1. KTaO3 (Pm-3m), cubic perovskite structure, in tension along [110], other stresses relaxed: r2SCAN (remark: run without spin, though a magnetic state lies lower at the highest stress; past the first instability in r2SCAN) lateral strain normal to both the tensile axis and [001] at 45% elongation -4.8 %
2. amorphous indium gallium zinc oxide with an atomic ratio of In:Ga:Zn = 10:1:1, O atom (bonded to 2 In and 1 Zn; to 3 In and 1 Zn without the defect; 3.06 Å from the defect) at an O vacancy with one H 2.5 Å away (charge -1; as H on metal; the missing O was bonded to 3 In and 1 Ga; the metals nearest to the vacant site are Ga at 1.6 Å, In at 2.1 Å, In at 2.2 Å, In at 2.4 Å and In at 3.6 Å): r2SCAN (remark: such values missed their lab check; a learned potential made the glass; the structure isn't a minimum in HSE06; metals trap two of the electrons, and in HSE06 such forms are almost never as stable as charge +1) ¹⁷O C_Q 1.44 MHz, asymmetry parameter η of the electric field gradient tensor 0.26
3. a-InZnO (In:Zn = 5:1), O atom (bonded to 3 In; to 4 In without the defect; 2.02 Å from the defect) at an O vacancy holding one H (charge +1; as H on metal; the missing O was bonded to 3 In; nearest metals In at 1.9 Å, In at 2.0 Å, In at 2.1 Å, Zn at 3.5 Å and In at 3.5 Å): HSE06 on r2SCAN geometries (remark: such values missed their lab check; a learned potential made the glass) ¹⁷O C_Q -4.03 MHz
4. amorphous In-Ga-Zn oxide (In:Ga:Zn = 1:4:1), Ga atom (bonded to 5 O at 1.88 to 1.99 Å), defect-free, quenched sample 8: r2SCAN (remark: such values missed their lab check; a learned potential made the glass) C_Q (e²qQ/h) of ⁷¹Ga 13.3 MHz, asymmetry parameter η of the electric field gradient tensor 0.27
5. anatase TiO2 (I41/amd), Mg on Ti's site, net spin 1 μB at charge -1 and 0 μB at charge -2: DD-r2SCAN (remark: one charge is never the lowest (negative U); from an extrapolated curve; such values missed their lab check) Franck–Condon energy EFC in final charge state -1, from the ground-state geometry of initial charge state -2 1.31 eV, Huang–Rhys factor in charge state -1, starting from the geometry of charge state -2 30
6. Rh(100) bearing a Cp adlayer, simulation cell of 1.16 nm² in the surface plane: rev-vdW-DF2 (remark: a forced packing, past saturation) work function Φ at 4.3 nm⁻² 4.10 eV, Bader net charge per adsorbed species (mean) at 4.3/nm² -0.27 e
7. MgZn7Se8 (F-43m, no. 216), Ir at the Zn position, ordered-alloy cell, site 4b, Se coordination number 4, mean interatomic distance to these Se atoms 2.47 Å: r2SCAN with HSE06 band edges (remark: spin-orbit coupling matters here, and is left out; less sure for a partly filled d or f shell; the host's gap may be too narrow) ε(+2/+1) − Ev 0.39 eV, Ec − ε(+2/+1) 2.11 eV, ε(+1/0) − Ev 0.84 eV, Ec − ε(+1/0) 1.66 eV, ε(0/−1) − Ev 2.26 eV, Ec − ε(0/−1) 0.23 eV
8. beta-Ga2O3 (C2/m, no. 12), Ca at the Ga position, charge +1, spin 1, on the Ga site with 6 O at a mean 2.00 Å, about C1 symmetry, nucleus: O with 2 Ga at 1.91 to 2.06 Å and 1 Ca at 2.31 Å, with the most spin: HSE06 ¹⁷O A_iso -29.2 MHz, anisotropic part b of the ¹⁷O hyperfine interaction (A∥ = a_iso + 2b) -61.8 MHz, ¹⁷O CQ -13.9 MHz, ηQ 0.56, integrated spin magnetization in the atom's Voronoi volume 0.832 electrons, atomic s spin population ρs (PAW sphere) 0.013 electrons